| crystal | system | theory | remark | ⁷¹Ga NMR quadrupolar coupling parameter C_Q [MHz] |
|---|---|---|---|---|
| InGaZnO4 (amorphous) | Ga atom (bonded to 4 O; 2.11 Å from the defect) at an O vacancy holding one H (charge -1; as H on metal; the missing O was bonded to 1 In, 2 Ga and 1 Zn; nearest metals Ga at 1.8 Å, Ga at 2.1 Å, In at 2.3 Å, Zn at 2.4 Å and In at 3.7 Å) | LAK on r2SCAN geometries | such values missed their lab check; a learned potential made the glass; metals trap two of the electrons, and in HSE06 such forms are almost never as stable as charge +1 | 36.5 |